DFT (PBEsol) predicts that AlFe3O6 in R3 has a crystallographic density D_x of 5.132 g/cc, an average distance from each atom to its closest neighbor of 1.890 angstrom, a cell length a of 4.905 angstrom, a cell parameter along the c axis of 13.54 angstrom and a ⟨d_NN⟩ (Al site, 6-fold coordination) of 1.915 angstrom.
DFT-LDA gives ZnCd3Te4 in P-43m (under uniaxial strain of -2.4% in the [110] direction) a crystallographic density D_x of 6.065 g/cc, an average distance from each atom to its closest neighbor of 2.670 angstrom, a distance from zinc to the closest atom in its first coordination shell of 2.608 angstrom, a distance from Zn to its farthest first-shell neighbor of 2.620 angstrom and a mean transverse strain ε_trans of 0.793 %.